DFT results

Within r2SCAN+rVV10, monoclinic (P21/c) ZrO2 with Bi on 6.25% of the cation sites and compensating vacancies on 1.56% of the O sites (stress-free, one quasi-random Zr30Bi2O63 cell) is found to have a mean Born effective charge of Bi of 4.58 e, a mean Born effective charge of Zr of 5.31 e and a mean Born effective charge of O of -2.68 e.